r2SCAN+D4 predicts that P₂H₄S₂ [C2/c] has a net spin moment of 0.0 Bohr magnetons per atom.